Calculated properties

At the DFT-r2SCAN level, an O atom (bonded to 1 In, 1 Ga and 2 Zn; 3.87 Å from the defect) at an O vacancy (charge +2; the missing O was bonded to 4 In; nearest metals In at 2.3 Å, In at 2.4 Å, In at 2.4 Å, Zn at 2.8 Å and In at 3.3 Å) in amorphous In-Ga-Zn oxide (In:Ga:Zn = 1:1:2) (remark: not checked against measurements; a learned potential made the glass; includes a lasting rearrangement of the glass; without the cell's charged background, about 0.2 eV higher per unit of positive charge; with the core hole its sign may differ) shows an initial-state O 1s binding-energy shift (relative to its element's mean in the defect-free film) of -0.08 eV and an initial-state O 1s binding-energy shift (relative to the same atom without the defect) of -0.20 eV. According to harmonic transition-state theory on r2SCAN+rVV10//rev-vdW-DF2, the decomposition of surface-bound HCOOH to surface-bound CHOH and O on Ir(111) with 2.9 coadsorbed CH2CHCH2 per nm² (slab cell with a surface area of 1.03 nm²) (remark: the same calculation in rev-vdW-DF2 missed its lab check on clean surfaces' barriers) has a log10 of the forward rate constant in s⁻¹ (200 °C) of 1.9, a log10 of the forward rate constant in s⁻¹ (300 °C) of 3.6, a log10 of the forward rate constant in s⁻¹ (400 °C) of 4.8 and a log10 of the backward rate constant in s⁻¹ (300 °C, per site at unit coverages) of 5.7. At the binary-encounter-Bethe (BEB) theory on G0W0 levels//ωB97X-D3(BJ) level, gaseous As(NCO)3 (name: tris(isocyanato)arsine) (remark: not checked against measurements) shows an electron energy at the peak of the ionization cross section of 88 eV. According to LAK on r2SCAN geometries, an O atom (bonded to 3 In and 1 Zn; to 3 In without the defect; 3.19 Å from the defect) at an O vacancy (charge +2; the missing O was bonded to 3 In; nearest metals In at 2.3 Å, In at 2.5 Å, In at 2.8 Å, In at 3.0 Å and In at 3.1 Å) in a-InGaZnO (In:Ga:Zn = 4:1:1) (remark: such values missed their lab check; a learned potential made the glass) has a quadrupole coupling C_Q of ¹⁷O of 2.90 MHz. According to r2SCAN+rVV10, a free-standing (100) film of 8 cation layers cut from tetragonal (P42/nmc) Hf0.5Zr0.5O2 (indexed on a 3.6 × 3.6 × 5.2 Å cell, Hf and Zr in alternate planes, with 1 HF taken up on each face per 37 Å² cell) (remark: not checked against measurements; it may have no barrier to the lower form; sensitive to the arrangement of H; only metastable) has a magnitude of the difference between its faces' vacuum levels of 0.00 eV. At the RPBE//rev-vdW-DF2 level, Cl loss from MoCl5* to give MoCl4* and Cl* on the Si-terminated (110) facet of Mo3Si already carrying 8.9 Si adatoms per nm² (slab cell with a surface area of 1.35 nm²) (remark: further bonds break past the saddle) shows a reverse activation barrier from the separately adsorbed products of 0.80 eV, an energy of the transition state relative to the gas-phase reactant of -0.89 eV and an energy of the transition state less that on the clean surface, both relative to the gas of 0.86 eV. At the transition-state theory with Eckart tunneling on ωB97M-V//ωB97X-D3(BJ) level, the vapor-phase oxidative addition (OA) step Ir(CH2CHCH2)(CO)3 + CH4 → IrH(CH2CHCH2)(CH3)(CO)3 (remark: this method missed its lab check on rates; may be far slower at low pressure) shows a log10 of the rate constant in cm³ molecule⁻¹ s⁻¹ (100 °C, high-pressure limit) of -34.7, a log10 of the rate constant in cm³ molecule⁻¹ s⁻¹ (200 °C, high-pressure limit) of -30.0, a log10 of the rate constant in cm³ molecule⁻¹ s⁻¹ (300 °C, high-pressure limit) of -26.9 and a log10 of the rate constant in cm³ molecule⁻¹ s⁻¹ (400 °C, high-pressure limit) of -24.7. At the r2SCAN+rVV10 on rescaled r2SCAN geometries level, P migration by the interstitial mechanism in Ti2N in P42/mnm (at rest P takes a site of N and pushes that atom out) (remark: not checked against measurements; the lowest interstitial has a host atom off its site, which may take a high barrier to reach; in the undisturbed crystal it would dissolve less, bind to vacancies more strongly and perhaps move faster; a lower path may have been missed; reaching this path from the most stable site may cost more) shows a migration barrier for diffusion along [001] (without zero-point energy) of 0.66 eV and a migration barrier for diffusion along [001] (with zero-point energy from r2SCAN) of 0.64 eV. At the rev-vdW-DF2 on r2SCAN+rVV10 geometries level, one zirconium atom on an unsupported 1H-WS2 monolayer with two neighbouring sulfur vacancies on the upper side (remark: the same calculation in r2SCAN+rVV10 missed its lab check) shows a binding energy (at its deepest site, against the free atom, positive if bound) of 6.68 eV, an energy relative to the free atom (at the transition state for passing through) of -1.94 eV, an energy relative to an adatom on the pristine sheet (at its deepest site) of -4.18 eV and an energy relative to an adatom on the pristine sheet (at the transition state for passing through) of 0.56 eV. According to r2SCAN on HSE06 geometries, Zr on Al's site next to Zr on Al's site in wurtzite AlN in P63mc (charge -1, spin 1/2, about Cs symmetry, nucleus: Zr with 5 N at 2.10 to 2.79 Å, part of the defect, 2.79 Å from the atom with the most spin) (remark: not checked against measurements) has a quadrupole coupling eQVzz/h of ⁹¹Zr of -28.0 MHz. According to rev-vdW-DF2, the band of the antisymmetric C-H stretch of CH3 bonded to N (4 modes per cell) at the reacting site after the step SiMe3(NMe2) → SiMe3* + NMe2* on bare Au(111) surface (1.2 nm² per periodic cell) (remark: the real surface's full reconstruction is left out; the product may have lower forms) has a mean length of the stretching bonds of 1.108 Å. At the DD-r2SCAN level, a pair made of a substitutional aluminum impurity at the zinc site and a substitutional copper impurity at the zinc site (Al_Zn–Cu_Zn) in wurtzite zinc oxide (lowest-energy configuration for each charge state) (remark: not checked against measurements) shows a relaxation volume (charge 0) of -2.0 Å³, a slope of the formation energy with tensile biaxial strain in the (001) plane (charge 0) of 25 meV/%, a slope of the formation energy with tensile strain under uniaxial stress along [100] (charge 0, minimum over orientations) of -1 meV/% and a slope of the formation energy with tensile strain under uniaxial stress along [100] (charge 0, maximum over orientations) of 12 meV/%. At the ωB97M-V//r2SCAN+rVV10 level, the ligand transfer F* + SiHCl(CH3)2 → Cl* + SiHF(CH3)2, which hands Cl to a top Al atom (originally bonded to 5 F) on alpha-AlF3(11-20) (1.39 nm² slab cell) (remark: not checked against measurements; the ligand ends on another atom) shows a reaction energy (from the separated reactants to the separated products) of -0.14 eV and a desorption energy of the gaseous product of 0.61 eV. According to RPBE//rev-vdW-DF2, the surface reaction WOF_ad → WF_ad + O_ad on Si-terminated WSi2(112) (tetragonal phase) in the presence of 9.6 coadsorbed F per nm² (slab cell with a surface area of 1.24 nm²) (remark: the barrier may be too high, as the path starts above the reactants' lowest state; the surface itself rearranges; may include a further rebuilding of the surface) has an energy of the transition state less that on the clean surface, both relative to the gas of 1.28 eV. According to DFT-PBEsol, the band of the up-and-down vibration of H bonded to three Ru (one mode per cell) at the reacting site after the step Et* → CH2=CH2* + H* (earlier: Et is adsorbed alone) on bare Ru(0001) surface (1.0 nm² per periodic cell) (remark: such values missed their lab check in r2SCAN+rVV10; the product may have lower forms) has a harmonic wavenumber of 1120 cm-1. At the PBEsol on r2SCAN geometries level, a substitutional palladium impurity at the carbon site (Pd_C) in cubic hafnium carbide in Fm-3m, cubic (remark: not checked against measurements) shows a solution energy (against bulk Pd and diamond) of 4.05 eV. According to r2SCAN-D4//ωB97X-D3(BJ), the reactant complex of the gas-phase ligand exchange Rh(EtCp)(cod) + AlCl3 → Rh(cod)Cl + Al(EtCp)Cl2 (singlet; cod: 1,5-cyclooctadiene) (remark: not checked against measurements) has an enthalpy at 298 K relative to the separated reactants of -93.1 kJ/mol. According to DFT-PBEsol, Pb at the Σ3 (112)[1-10] symmetric tilt grain boundary in bcc Mo (one solute atom per 0.73 nm²) (remark: only its sign in r2SCAN was checked against measurements) has a Rice-Wang change in the work of separation per solute atom (negative if embrittling) (solute at its most stable site on either fracture surface) of -3.31 eV. According to r2SCAN on HSE06 geometries, a pair made of a substitutional zirconium impurity at the hafnium site and the oxygen vacancy (Zr_Hf–V_O) in o-hafnium oxide in Pca2_1, orthorhombic (charge +1, spin 1/2, on the O site with 3 Hf at a mean 2.10 Å, about C1 symmetry, nucleus: O with 4 Hf at 2.09 to 2.34 Å, 4.46 Å from the atom with the most spin) (remark: the electron may be partly the host's own; the sign means little, as η is near 1) has a quadrupole coupling eQVzz/h of ¹⁷O of 1.00 MHz. According to DD-RSH-CAM, Co on Ga's site in Ga7AlAs8 in F-43m (an ordered alloy, on the 4a site with 4 As neighbours at a mean 2.46 Å) (remark: this charge state isn't settled) has a distance from the Co atom to its nearest neighbour, As (charge -1) of 2.46 Å and a displacement of the Co atom from the lattice site (charge -1) of 0.03 Å. At the harmonic transition-state theory on optB88-vdW//rev-vdW-DF2 level, the reaction Ni(CH2CHCH2)2* → Ni(CH2CHCH2)* + CH2CHCH2* on Si-terminated NiSi2(111) precovered with 7.8 H per nm² (1.15 nm² cell) (remark: the same calculation in rev-vdW-DF2 missed its lab check on clean surfaces' barriers; the layer rearranges into a higher form than its reference, and a lower one may exist; may be too fast, as any rise to the separated fragments isn't counted) shows a log10 of the forward rate constant in s⁻¹ (200 °C) of 9.7, a log10 of the forward rate constant in s⁻¹ (300 °C) of 10.4 and a log10 of the forward rate constant in s⁻¹ (400 °C) of 10.9. At the PBEsol on HSE06 geometries level, Hg on Al's site in alpha-Al2O3 in R-3c (charge +1, spin 1, about C3 symmetry, nucleus: O with 3 Al at 1.84 to 1.97 Å and 1 Hg at 2.06 Å, 2.06 Å from the atom with the most spin, mean of 3 alike) shows an isotropic ¹⁷O hyperfine coupling a of -13.7 MHz, an axial ¹⁷O hyperfine coupling b (A∥ = a + 2b) of -17.2 MHz, a quadrupole coupling eQVzz/h of ¹⁷O of -5.33 MHz and a net spin on the atom (in its Voronoi cell) of 0.199 electrons. According to optB88-vdW//rev-vdW-DF2, Cl* on Rh(211) with 3.7 pre-adsorbed P* per nm² (slab cell with a surface area of 1.07 nm²) (remark: the same calculation in rev-vdW-DF2 missed its lab check on clean surfaces) has an adsorption energy (negative if bound) of -3.54 eV and a change in adsorption energy from the clean surface (positive if weaker) of 0.29 eV. At the ωB97M-V/SMD//B3LYP-D4 level, the second transition state in the aqueous cleavage of the Ge-Cl bond of Ge(OH)3-Cl by HCl (3 further explicit waters, etchant at 1 mol/L, its parts already together, associative path; at this point: Ge-Cl breaks) shows a Ge-Cl Wiberg bond order (bond to the leaving group) of 0.26, an intrinsic atomic orbital charge on the central Ge of 1.54 e and an intrinsic atomic orbital charge on the leaving Cl of -0.68 e. According to DD-PBE0 on HSE06 geometries, a substitutional zinc impurity at the silicon site (Zn_Si) in zinc-blende silicon carbide (3C polytype, charge +1, spin 3/2, about Td symmetry, nucleus: Si with 4 C at 1.88 to 1.89 Å, 3.46 Å from the atom with the most spin, mean of 12 alike) (remark: the isotropic part lacks core polarization) has an isotropic ²⁹Si hyperfine coupling a of 1.57 MHz and an axial ²⁹Si hyperfine coupling b (A∥ = a + 2b) of -0.09 MHz. According to DFT-PBEsol, anatase TiO2 with 1 Y for Ti and 1 Sb for Ti in 16 formula units (lowest arrangement found, stress-free) (remark: the same calculation in r2SCAN+rVV10 missed its lab check; the rutile cell can't hold a distortion that may lower it; these methods wrongly put other TiO2 phases below rutile) has an energy relative to the rutile phase of -39.0 meV per formula unit. At the TASK on r2SCAN geometries level, bulk ZnSe (F-43m) in which 1.56% of the selenium sites are occupied by bromine (impurity density 3.4×10²⁰ cm⁻³) (periodically repeated neutral dopants, lattice constants fixed at the undoped r2SCAN values, no SOC) (remark: the same calculation in HSE06 missed its lab check) shows a Fermi level above the valence band edge of 3.540 eV, a rise of the absorption edge of 0.809 eV, an optical effective mass of the electrons of 0.324 m_e and a unscreened plasma energy of 1.21 eV. According to PBEsol on HSE06 geometries, a substitutional palladium impurity at the gallium site (Pd_Ga) in monoclinic gallium oxide (charge 0, spin 1/2, on the Ga site with 6 O at a mean 2.00 Å, about C1 symmetry, nucleus: O with 3 Ga at 1.88 to 2.13 Å and 1 Pd at 2.00 Å, 2.0 Å from the atom with the most spin) (remark: the sign means little, as η is near 1) has a quadrupole coupling eQVzz/h of ¹⁷O of -3.02 MHz. At the r2SCAN-D4/SMD//B3LYP-D4 level, silicon nitride Si-N scission by OH⁻ with N(CH3)4⁺ (aqueous, cluster model Si(NH2)2(OH)-NH2) (with 3 extra water molecules treated explicitly, 1 mol L⁻¹ preassembled etchant, via an associative pathway) (remark: this method missed its lab check) shows a Gibbs energy of the reactant complex relative to the separated reactants (25 °C) of -4.5 kJ/mol, a Gibbs energy of the first transition state relative to the separated reactants (Si-O forms and H transfer, 25 °C) of 59.1 kJ/mol, a Gibbs energy of the first intermediate relative to the separated reactants (adduct, 25 °C) of 24.1 kJ/mol, a Gibbs energy of the second transition state relative to the separated reactants (H transfer, 25 °C) of 26.0 kJ/mol, a Gibbs energy of the second intermediate relative to the separated reactants (adduct, 25 °C) of -0.9 kJ/mol and a Gibbs energy of the third transition state relative to the separated reactants (Si-N breaks and H transfer, 25 °C) of -3.5 kJ/mol. At the TASK on r2SCAN+rVV10 geometries level, 2H-WSe2 (P63/mmc) with Ti on 12.5% of the W sites (2.0×10²¹ cm⁻³) (bulk layered crystal, periodic array of neutral dopants, at the undoped r2SCAN+rVV10 lattice, no spin-orbit coupling) (remark: not checked against measurements; its carriers are neither clearly free nor bound; the valence band edge is ill-defined) shows a calculated mean energy of the impurity band in the gap (above the valence band edge) of 0.05 eV, a calculated bottom of the impurity band in the gap (above the valence band edge) of -0.11 eV, a calculated top of the impurity band in the gap (above the valence band edge) of 0.41 eV, a filling of the impurity band in the gap of 1 %, a share on Ti of the impurity band in the gap of 20 % and a share on Ti's neighbors of the impurity band in the gap of 16 %. At the DFT-PBEsol level, hexagonal wurtzite AlN with a cation-site Ti fraction of 2.08% and an anion-site C fraction of 2.08% (fully relaxed, one Al47TiCN47 SQS, uniform switching through the layered hexagonal (P6_3/mmc) structure) (remark: the same calculation in r2SCAN+rVV10 missed its lab check; real films switch at far lower fields) shows an intrinsic coercive field from the path's steepest slope (forward) of 25.9 MV/cm and an intrinsic coercive field from the path's steepest slope (backward) of 24.9 MV/cm. According to DFT-r2SCAN, a Ga atom (bonded to 4 O; 3.09 Å from the defect) at an O vacancy holding one H (charge +1; as H on metal; the missing O was bonded to 1 In, 1 Ga and 2 Zn; nearest metals Zn at 1.9 Å, Zn at 1.9 Å, In at 2.2 Å, Ga at 2.5 Å and Ga at 3.6 Å) in a-InGaZnO (In:Ga:Zn = 1:4:1) (remark: such values missed their lab check; a learned potential made the glass) has a quadrupole coupling C_Q of ⁷¹Ga of 11.5 MHz and a field-gradient asymmetry η of 0.15.